DFT results

When an In atom (with a share of the trapped electrons; neighbours O at 2.21, 2.23, 2.29, 2.33 and 2.60 Å; nearest metal Ga at 2.60 Å; 1.83 Å from the defect) at an O vacancy holding one H (charge -1; as H on metal; the missing O was bonded to 2 In and 1 Ga; nearest metals Ga at 1.5 Å, In at 1.8 Å, In at 2.3 Å, Zn at 3.1 Å and Zn at 3.2 Å) in a-InGaZnO₄ (cooling rate 3 K/ps) is calculated with r2SCAN ΔSCF (remark: not checked against measurements; a learned potential made the glass; it may ionize in a larger cell; metals trap two of the electrons, and in HSE06 such forms are almost never as stable as charge +1; without the cell's charged background, about 0.2 eV higher per unit of positive charge), the In 3d BE shift vs. mean In BE of the defect-free film is -0.33 eV.